Simulation summary

1. NaTlInNbTe4 [I222]: DFT (r2SCAN) direction-averaged hole mass mh (harmonic mean) 0.488 m₀
2. Ag2CaGeS4 [#23], +1.5% strain along the [100] axis, no transverse cell relaxation: hybrid DFT (HSE06) calculated smallest valence-to-conduction band gap at the same k-point 1.819 eV
3. ZnMg4S4Te [#82]: DFT (r2SCAN) ε(0) 7.2
4. Zn4Cd2S3Se3 [#156], +1% biaxial strain in (10-10), no Poisson relaxation: PET-OMAD-S (machine-learned potential) lowest zone-centre optic mode frequency (negative when imaginary) 28.70 1/cm
5. MnV3Ti2 [#166]: DFT-PBEsol lowest zone-centre optic mode frequency (negative when imaginary) 169.2 1/cm
6. CdHgZn2Te4 [R3m]: HISS calculated smallest valence-to-conduction band gap at the same k-point 1.376 eV
7. MgNaRbO2 [#15], (001) biaxial strain, ε = -1.5%: TM (remark: doubtful: the cell isn't fully relaxed) V/N 15.5 A^3/atom
8. Zn2Hg3Te5 [#119], -1.2% strain applied along the [001] axis: DFT-PBEsol lowest zone-centre optic mode frequency (negative when imaginary) 19.80 1/cm
9. Au2Nb3Ta5 [#38]: r2SCAN+SOC (remark: doubtful: it includes the strain energy of another functional's geometry) ΔH_mix relative to Ta4Au (Fmmm) and Nb4Au (Fmmm) -4.703 meV atom⁻¹
10. hexagonal LiO [P63/mmc], +2% biaxial strain in the (11-20) plane, other dimensions held: DFT (r2SCAN) ε(0) 9.8
11. BiPTe2IBr [#6]: PET-OMat-S+D3(BJ) (machine-learned potential) V/N 31.8 A^3/atom
12. Zn8Ni [#139], at the lattice parameters of NiAg8: DFT (LDA) density of states within about 0.2 eV of the Fermi energy 0.433 states/eV per atom
13. Zn4CaSe4Te [#44], +3% [100]/[010] shear strain: DFT (r2SCAN) calculated smallest valence-to-conduction band gap at the same k-point 1.542 eV
14. In5PAs4 [#119], (001) biaxial strain, ε = -1.2%: GFN1-xTB (tight binding) strain energy 1.308 meV atom⁻¹, mean biaxial stress (tension positive) -0.620 GPa
15. Cs5H4F [#166]: DFT (r2SCAN) mass per unit volume 3.672 g/cm^3, mean nearest-neighbor separation 3.133 angstrom, cell length a 4.439 angstrom, c-axis length 54.67 angstrom, average nearest-neighbor distance at the 6-coordinate Cs site 3.145 angstrom
16. Cs2TeO3 (cesium tellurite) [#150]: HSE06+BSE binding energy of the lowest zero-momentum exciton 1.690 eV, E_opt (first bright exciton) 3.467 eV, refractive index n at 589 nm with electron-hole interaction 1.856